PBE gives Au4Li in R-3m (-1.5% biaxial strain in the (0001) plane) a lattice parameter a of 2.843 Å, a cell length c of 36.47 Å, a mass density of 15.51 g/cm³, a mean NN distance of 2.764 Å, a minimum distance from Au to its nearest neighbors of 2.711 Å and a distance from Au to its farthest first-shell neighbor of 3.108 Å.